compound  symmetry  system  functional  remark  result
InAlO3  R32  -  PBEsol  -  electron effective mass 0.26 m_e
ScInAl4N6  Cm  -  PBEsol  -  shortest distance from N to its first shell of neighbours 1.890 Å; longest distance from N to its first shell of neighbours 2.188 Å
ordered WReSe0.5Te3.5  P3m1  -  PBEsol  doubtful: it includes the strain energy of another functional's geometry  formation energy 0.0 eV/atom
C15 HfNi2  Fd-3m  -  PBEsol  -  density of states within about 0.2 eV of the Fermi level 0.639 states/eV per atom
α-Mg3Bi2  P-3m1  -  LDA  -  lowest optical phonon at the zone centre (negative if imaginary) 54.63 cm⁻¹
Rb6MnO4  P63mc  -  PBE+U  -  largest spin moment on one atom 4.510 μB
In2Ga2SSe3  P3m1  -3% uniaxial strain along [11-20], other dimensions held  SevenNet-0+D3(BJ) (machine-learned potential)  -  lowest optical phonon at the zone centre (negative if imaginary) 15.96 cm⁻¹
ordered Mg0.25Cd0.5Zn0.25O  P3m1  -  HSE06  -  theoretical band gap 1.5 eV
ordered Ba0.5Ca0.5TiO3  Fm-3m  (001) plane strained biaxially by -2.4%  rigid-ion Morse (force field)  -  energy relative to the unstrained cell 11.85 meV/atom; mean in-plane stress, positive in tension -6.769 GPa
ordered AlSb0.75P0.25  P-43m  P-42m ordered phase  SevenNet-0 (machine-learned potential)  -  energy relative to the P-43m order 0.000 meV/atom
MnCoNi6  C2/m  -  PBE  -  density of states within about 0.2 eV of the Fermi level 1.309 states/eV per atom; spin polarisation near the Fermi level -63.83 %; largest spin moment on one atom 3.269 μB
ordered Ga0.8Al0.2P0.2As0.8  Cm  (001) plane strained biaxially by +0.75%  PBE  -  hole mass (harmonic mean over directions) 0.149 m_e